crystal; symmetry; case; method; remark; result
gaseous SiF3(dmae); -; name: (2-dimethylaminoethoxy)trifluorosilane; binary-encounter-Bethe (BEB) theory on G0W0 levels//ωB97X-D3(BJ); not checked against measurements; "total electron ionization cross section at 100 eV 19.8 Å²; total electron ionization cross section at 200 eV 16.9 Å²; total electron ionization cross section at 500 eV 10.5 Å²; total electron ionization cross section at 1000 eV 6.49 Å²"
step HI* → H* + I* on the Si-terminated CoSi2(111) surface with an I precoverage of 7.2 nm⁻²; -; 1.12 nm² cell; rev-vdW-DF2; not checked against measurements; energy change of the surface reaction, each species adsorbed on its own -0.54 eV
bare MgO(100); -; ordered monolayer of the thiol C10H5F17S (R-SH → RS* + H*, R = 1H,1H,2H,2H-perfluorodecyl, H* on a surface anion), 2.84 molecules per nm², 1 per cell; optB88-vdW on rev-vdW-DF2 geometries; "not checked against measurements; protons moved, so the layer isn't quite the equation's product"; energy change per molecule on reaction of the gas with the uncoated surface (negative if energy is released) -1.72 eV
bare p(2×2) buckled-dimer (100) surface of silicon modified by adding 3.4 bromine atoms per square nanometer; -; recoil ejection of SiBr from the surface, kick along the outward normal to the group SiBr as a whole, which has 3 Si-Si bonds to the surface and whose Si lies 2.08 Å below the highest atom, 1.18 nm² cell at 0 K, one trajectory after a recoil of 17.28 eV; r2SCAN molecular dynamics; -; "upward displacement of the SiBr after 77.08 fs 3.54 Å; upward displacement of the SiBr after 90.42 fs 4.05 Å; upward displacement of the SiBr after 103.6 fs 4.55 Å"
P21/c Hf0.75Zr0.25O2 with 6.25% of the cations replaced by Ba, charge-balanced by O vacancies at 3.12% site concentration; -; stress-free, one quasi-random Hf23Zr7Ba2O62 cell; HSE06; not checked against measurements; theoretical energy gap (counting any defect levels) 5.47 eV
BN; F-43m; Be on B's site next to interstitial H, charge -1, spin 1/2, about C3v symmetry, nucleus: N with 4 B at 1.55 to 1.59 Å, 1.89 Å from the atom with the most spin, mean of 3 alike; HSE06; this charge is never the stable one; "¹⁴N Fermi contact hyperfine constant 19.8 MHz; dipolar hyperfine coupling T of ¹⁴N (A∥ = A_iso + 2T) 2.23 MHz; CQ(¹⁴N) 0.11 MHz; electric field gradient asymmetry parameter 0.66; net spin within the atom's Voronoi cell 0.039 electrons; integrated s spin density inside the atomic PAW sphere 0.006 electrons"
hydroxylated α-cristobalite SiO2(101) (single silanols, 4.9 OH/nm²); -; "C atom (in CH4Al; bonded to 3 H and Al) of the adsorbed product of the step O-AlMe(OiPr)* → O-AlHMe* + Me2C=O (earlier: AlMe2(OiPr) monomer binds at O-H and loses Me as CH4), coverage 0.61 per nm²"; PBEsol ΔSCF on r2SCAN+rVV10 geometries; "its lab check passed, but had no case like this; the product may have lower forms"; C 1s binding energy (referenced to the vacuum level of the adsorbate-free surface, calibrated to one measured line) 289.02 eV
CO on the pristine TiO2-terminated (001) surface of tetragonal SrTiO3; -; coverage 0.83 per nm², intact; RPBE-D3//r2SCAN+rVV10; "its spin isn't that in which it was relaxed; the gap nearly closes, so it's sensitive to the cell and method; the real surface's reconstruction is left out; a bond of the surface opens"; electronic adsorption energy ΔE_ads, exothermic negative -0.78 eV
one Ni interstitial in phosphorus-doped silica glass with one P per eight Si; -; charge 0, mean over cells; HSE06 on r2SCAN geometries; "not checked against measurements; the glass is a bond-switching model; an electronic state is unsure"; effective migration barrier over 10 Å, measured from the lowest site 2.09 eV
α-Al2O3; R-3c; Ca on Al's site next to Si on Al's site, charge -1, spin 1/2, about C1 symmetry, nucleus: O with 3 Al at 1.80 to 1.94 Å, 2.36 Å from the atom with the most spin; HSE06; this charge is never the stable one; net p-electron spin within the atom's projector augmented-wave sphere 0.053 electrons
Ti(NMe2)4 adsorbed on W(110), with half a layer of O in threefold hollows (2×1); -; coverage 0.88 per nm², intact; r2SCAN+rVV10; "not checked against measurements; at best metastable, as a reacted form is lower in r2SCAN+rVV10"; electronic adsorption energy ΔE_ads, exothermic negative -1.98 eV
amorphous Ga-Zn-O with Ga:Zn = 5:1; -; "O atom (neighbours Ga at 1.84 Å (which has 3 O), Ga at 1.86 Å (4 O), Zn at 2.04 Å (5 O); 3.13 Å from the defect) at an O vacancy holding one H (charge 0; as H on metal; the missing O was bonded to 3 Ga; nearest metals Ga at 1.5 Å, Ga at 2.9 Å, Ga at 3.1 Å, Ga at 3.2 Å and Ga at 3.3 Å)"; LAK on r2SCAN geometries; "not checked against measurements; a learned potential made the glass; this form is never the stable one in HSE06"; "¹⁷O Fermi contact term -57.5 MHz; ¹⁷O hyperfine tensor eigenvalue closest to zero -44.0 MHz; oxygen-17 principal hyperfine parameter A of intermediate magnitude -44.5 MHz; ¹⁷O hyperfine principal value (largest in magnitude) -84.1 MHz"
otherwise H-covered InN(0001); -; "reaction NH3(g) + C2H5* → NH2* + C2H6(g) (exchange with a surface group; the molecule's H atom bonds to the surface group's C atom, and the rest of the molecule stays on the surface) at a surface In atom, H on three top atoms in four, a neighbouring In bears H, 1.30 nm² cell"; transition-state theory on HSE06-D3(BJ)//r2SCAN+rVV10; not checked against measurements; "common logarithm of the barrier-crossing frequency per free site, in s⁻¹, from the gas at 1 Torr and 550 °C 2.8; common logarithm of the barrier-crossing frequency per free site, in s⁻¹, from the gas at 1 Torr and 700 °C 2.8; log k (base 10, s⁻¹) referenced to the adsorbed state, T = 400 °C 1.7; log k (base 10, s⁻¹) referenced to the adsorbed state, T = 550 °C 3.6; log k (base 10, s⁻¹) referenced to the adsorbed state, T = 700 °C 5.0"
BaF2 (111); -; reaction Ba* + 2 F* + 2 Al(CH3)3(g) → Ba vacancy + Ba(CH3)2(g) + 2 AlF(CH3)2(g) at a top Ba atom (originally bonded to 7 F), 1.48 nm² cell; RPBE//r2SCAN+rVV10; r2SCAN+rVV10 missed its lab check on which materials etch; overall reaction energy per removed atom 5.79 eV
GaMe3 adsorbed on bare β-Si3N4(10-10); -; coverage 0.76 per nm², reacted: split into GaCH3 (on N) and 2 × CH3 (on Si), 2 Ga-C bonds opened; RPBE-D3//r2SCAN+rVV10; "not checked against measurements; other products may be lower"; energy change on reactive adsorption of the gas-phase molecule (negative if exothermic) -6.70 eV
the reaction Mo(CH2CHCH2)Cp(CO)2* → Mo(CH2CHCH2)(CO)2* + (Cp)* on Mo(321) precovered with 1.8 CH2CHCH2 per nm²; -; 1.67 nm² cell; RPBE//rev-vdW-DF2; "the layer rearranges into a higher form than its reference, and a lower one may exist; the search may have missed a lower arrangement of the layer"; "apparent activation energy relative to the gas-phase reactant -0.56 eV; transition-state energy relative to that on the clean surface, both referenced to the gas phase 1.36 eV"
bare Cu(111) slab; -; "surface Cu atom (bonded to 9 Cu, and to N of the adsorbate; 0.2 Å above the adsorbate-free surface's top heavy atom; one of 2 alike) beside the adsorbed product of the step Ta(NMe2)5 → Ta(NMe2)4* + NMe2*, coverage 1.14 per nm²"; PBEsol ΔSCF on r2SCAN+rVV10 geometries; "its lab check passed, but had no case like this; the product may have lower forms"; "EB(Cu 2p3/2) (EF = 0, calibrated to one experimental line) 932.46 eV; Cu 2p3/2 relative binding energy (substrate line set to zero) -0.35 eV"
Sn(NMe2)4 adsorbed on bare monoclinic HfO2(001); -; coverage 0.95 per nm², intact; r2SCAN+rVV10; the clean slab may have lower forms; "substrate deformation energy E_def,sub 1.20 eV; energy cost of distorting the adsorbate from its free geometry to its adsorbed geometry 1.94 eV; interaction term of the adsorption energy, with adsorbate and surface in their deformed geometries -7.56 eV; nonlocal dispersion contribution to the adsorption energy -1.11 eV"
Ge(100)-(2×1), with one H on each dimer atom; -; etch step (*Ge)2(*GeH)Ge• + HF(g) → (*Ge)2(*GeH)GeF + H(g) (the dangling bond taking F from HF), 1.28 nm² cell; r2SCAN+rVV10; its k-points omit Γ, so the gap may be too wide; "E_HOMO − E_vac of the slab before reaction -4.94 eV; E_LUMO − E_vac of the slab before reaction -4.19 eV; E_HOMO − E_vac of the slab (after the step, any gaseous product desorbed) -5.22 eV; slab LUMO energy vs. vacuum after reaction, with any gas-phase product removed -3.83 eV"
amorphous multicomponent oxide with In, Ga and Zn cations in a mole ratio of 1:4:1; -; O atom (neighbours Ga at 1.84 Å (which has 4 O), In at 2.05 Å (5 O), Zn at 2.06 Å (5 O)), defect-free, quenched sample 6, rearranged to a lower form, 1 eV broadening, energy scale calibrated to ZnO's measured peak; r2SCAN with half a core hole; "such values missed their lab check; a learned potential made the glass"; "E_onset (O K-edge, σ = 0.25 Mb) 531.61 eV; centroid energy of the O K-edge absorption spectrum between 528 and 548 eV 538.99 eV; X-ray absorption peak energy Ep (O K edge, 1st of 4 peaks) 536.2 eV; O K-edge absorption peak energy (2nd of 4 peaks) 539.5 eV; O K-edge photoabsorption peak location (no. 3 of 4) 542.2 eV; location of the 4th of 4 maxima in the O K-edge absorption cross-section 545.4 eV"
amorphous In-Zn-O with In:Zn = 2:1; -; "In atom (bonded to 6 O; 3.71 Å from the defect) at an O vacancy holding one H (charge -1; as H on metal; the missing O was bonded to 4 In; nearest metals In at 2.0 Å, In at 2.2 Å, In at 2.3 Å, In at 2.6 Å and Zn at 3.5 Å)"; r²SCAN; "such values missed their lab check, which had only other elements; a learned potential made the glass; it may ionize in a larger cell; metals trap two of the electrons, and in HSE06 such forms are almost never as stable as charge +1; the sign means little, as η is near 1"; "¹¹⁵In quadrupole coupling C_Q (eQV_zz/h) 106 MHz; quadrupolar asymmetry parameter ηQ 0.90"
substrate-free Hf0.5Zr0.5O2 film 6 cation layers thick, cut parallel to the (101) plane of the tetragonal P42/nmc crystal; -; indexed on a 3.6 × 3.6 × 5.2 Å cell, Hf and Zr in alternate planes, with 2 H2O taken up on each face, doped with 1 Si for Hf per 45 Å² cell, dopants in the middle layers; r2SCAN+rVV10; not checked against measurements; "ECN_av(Si) 4.0; average length of the bonds formed by silicon 1.688 Å; ⟨q_Bader⟩ of Si 3.20 e; average change in the vectors between bonded atoms far from any dopant 0.08 Å"
iPrOH adsorbed on fluorinated anatase TiO2(101), with 5.2 terminal F and 5.2 bridging F per nm²; -; coverage 0.86 per nm², intact; rev-vdW-DF2//r2SCAN+rVV10; not checked against measurements; electronic adsorption energy ΔE_ads, exothermic negative -0.54 eV
amorphous multicomponent oxide with In, Ga and Zn cations in a mole ratio of 1:3:6; -; "Zn atom (with a share of the trapped electrons; neighbours O at 1.93, 2.04 and 2.06 Å; nearest metal Ga at 2.53 Å; 1.64 Å from the defect) at an O vacancy (charge 0; the missing O was bonded to 1 Ga and 3 Zn; nearest metals Ga at 1.6 Å, Zn at 1.6 Å, Zn at 2.1 Å, Zn at 2.4 Å and Ga at 3.4 Å)"; LAK on r2SCAN geometries; "such values missed their lab check; a learned potential made the glass"; "QCC C_Q for Zn-67 9.3 MHz; quadrupolar asymmetry parameter ηQ 0.57"
rutile TiO2 codoped with 1 P_Ti and 1 N_O per 16 f.u.; -; lowest arrangement found, stress-free, space group Cm, the ideal rutile cell's axes a ≤ b; LDA; "the same calculation in r2SCAN+rVV10 missed its lab check; the rutile cell is partly reconstructed; the rutile cell can't hold a distortion that may lower it; the cell is polar, so this may be a frozen ferroelectric's response; undoped rutile TiO2 comes out much too soft"; "wavenumber of the soft transverse optical phonon polarised along a 160 cm⁻¹; soft-mode frequency (E ∥ b) 139 cm⁻¹; soft phonon frequency for polarization along c 91 cm⁻¹; relative contribution of the soft mode to the lattice dielectric constant along a 0.13; b-axis soft-mode contribution normalized to the b-axis ionic dielectric constant 0.14; ratio of the soft-mode dielectric strength to the ionic permittivity along c 0.22"
MFM capacitor at V = 0 (film: Pca21 Hf0.5Zr0.5O2 (001), both electrodes: TiN (111) with Ti termination); -; 8 cation planes thick, ordered alloy, rock-salt TiN strained to fit the film, abrupt single-domain model, polarization counted from cubic fluorite, with W in place of the metal of the electrode's first plane at its top interface, at the top electrode; RPBE on r2SCAN+rVV10 geometries; "the same calculation in r2SCAN+rVV10 missed its lab check; includes any change in the interface's bonding"; ΔφBn on switching P from pointing toward the electrode to pointing away from it -0.27 eV
SiHCl3* → SiCl3* + H* step on a NiSi(111) slab with Ni/Si termination and 1.9 acac per nm² already adsorbed; -; 1.54 nm² cell, acac: acetylacetonate; RPBE//rev-vdW-DF2; -; apparent activation energy relative to the gas-phase reactant 1.23 eV
TS for the homogeneous vapor-phase exchange of ligands that converts InCl3 and BBr3 into InBrCl2 and BBr2Cl; -; singlet path, step 2 of 2; ωB97X-D3(BJ); -; "d(B–Cl) for the bond formed by the reaction 1.84 Å; Mayer bond order (MBO) of the B–Cl bond created during the reaction 1.02"
tantalum substituting for aluminum at the (211) twin boundary in θ-CuAl2; -; substituting on the most compressed Al site, one solute atom per 0.74 nm²; r²SCAN; not checked against measurements; segregation energy relative to a substitutional site in bulk CuAl2 (negative = favorable segregation) 0.12 eV
a bilayer of PtSSe (Se-Pt-S from the bottom) on PtS2 sliding from AbC AbC to AbC BcA stacking; -; sites lettered from the bottom, anions in capitals, strained to a common lattice; rev-vdW-DF2; "not checked against measurements; sensitive to the choice of valence shells"; "AbC AbC stacking interlayer binding energy 21.46 meV Å⁻²; sliding energy barrier from AbC AbC stacking 41.15 meV per unit cell; areal energy barrier to sliding, leaving the AbC AbC stacking configuration 3.697 meV Å⁻²; sliding barrier relative to AbC BcA stacking 10.10 meV per unit cell; max. interlayer shear stress τ_max leaving AbC AbC stacking order 889 MPa"
silver interstitial in amorphous In2O3; -; charge +1, Fermi level at mid-gap, mean over cells' lowest sites; HSE06 on r2SCAN geometries; "not checked against measurements; a learned potential made the glass"; E_sol vs. isolated Ag atom -2.07 eV
amorphous In-Ga-O with In:Ga = 1:2; -; O atom (neighbours Ga at 1.88 Å (which has 4 O), Ga at 1.94 Å (4 O), In at 2.23 Å (6 O), In at 2.31 Å (6 O)), defect-free, quenched sample 3; LAK ΔSCF on r2SCAN geometries; "not checked against measurements; a learned potential made the glass"; O 1s core-level binding energy shift relative to the O average in the defect-free film 0.74 eV